Computed values

Within SOGGA, Ta₄AuSiC₂(11-20) surface (P-6m2, No. 187) (6.3 Å thick layer) (remark: doubtful: it includes the strain energy of another functional's geometry) is found to have a surface energy γ of 2.91 J m⁻².
Within rVV10, an isolated sheet of CdI₂ (R-3m, No. 166) (2L) is found to have a conduction-band effective mass of 0.46 m_0.
Within r2SCAN meta-GGA, BaSrLa₂Al₄O₁₂ (I4/mmm, No. 139) is found to have a mean atomic volume of 11.2 Å^3/atom.
Within optPBE-vdW, Au₅AgGa₂ (I4/mcm, No. 140) is found to have a density of states within about 0.4 eV of the Fermi energy of 0.266 states/eV per atom.
Within DFT (PBEsol), Mg₆In₈Ga(0001) surface (R-3, No. 148) (12.2 Å thick layer) (remark: doubtful) is found to have a density of states within about 0.2 eV of the Fermi energy of 0.357 states/eV per atom.
Within DFT-LDA, the (010) surface of BeZnSe2 (Pmn21) (7.6 Å film) is found to have a computed VBM–CBM gap of 2.43 eV.
BaCuGa₂(001) surface (Cmcm, No. 63) (3.5 Å thick layer) was studied in r2SCAN meta-GGA, where its density of states within about 0.2 eV of the Fermi energy equals 0.899 states/eV per atom.
TiNb₂C₂(110) surface (C2/c, No. 15) (8.9 Å thick layer) was studied in DFT (PBEsol), where its density of states within about 0.2 eV of the Fermi energy equals 0.550 states/eV per atom.